Within vdW-DF-C09, Nb5W3Se8S8 [P1, No. 1] (remark: doubtful: it includes the strain energy of another functional's geometry) is found to have an excess enthalpy over a mechanical mixture of C2/m WSeS and C2/m NbSeS of 8.454 meV/atom.
Nb3WSe4S4 [P1] was studied in PBE+D3(BJ), where its excess enthalpy over a mechanical mixture of C2/m WSeS and C2/m NbSeS equals 9.303 meV/atom.